DFT results

Compound & System & Functional & Remark & Result \\
\hline
chemisorbed F on stepped Ir(211) & F coverage 1.4 atoms/nm², lowest-energy site & BEEF-vdW on rescaled rev-vdW-DF2 geometries & the same calculation in rev-vdW-DF2 missed its lab check on pure metals & chemisorption energy of F relative to HF(g) − ½ H$_2$(g), negative if exothermic -0.36 eV \\
atomic C on the Ni/Si-terminated NiSi(010) surface & axes b < a < c, 1.7 C atoms/nm², most stable site & BEEF-vdW on rescaled rev-vdW-DF2 geometries & the same calculation in rev-vdW-DF2 missed its lab check on pure metals & E$_{ad}$ for CH$_4$(g) → C(ad) + 2 H$_2$(g) (E$_{ad}$ < 0 exothermic) 1.82 eV \\
clean GaAs(111)B-2×2 & reaction As4(g) → As4* (adsorption of a growth species), 1.66 nm² cell & RPBE//r2SCAN+rVV10 & not checked against measurements & adsorbate binding energy E$_b$ (negative if bound) 0.27 eV \\
single CO$_2$ molecule on free-standing monolayer hexagonal BN with a four-ring, pyrene-like nanopore of 16 missing atoms, rimmed by 10 atoms each with one H & relaxed defect not equivalent on both faces, the upper face chosen by convention & rev-vdW-DF2 on r2SCAN+rVV10 geometries & r2SCAN+rVV10 missed its lab check on the few such cases measured & energy of the upper-side physisorbed state relative to the separated gas and sheet, negative if bound -0.218 eV \\